Simulation summary

crystal	space group	method	E_f [eV/atom]
Ge2WO6	Cmmm	r2SCAN+rVV10	-1.92
Ru2Ta3O10	P21/c	r²SCAN	-2.40
Zr3Ir3SiP2	P-62m	r²SCAN	-1.23
LaGaN	P4/nmm	LDA	-1.10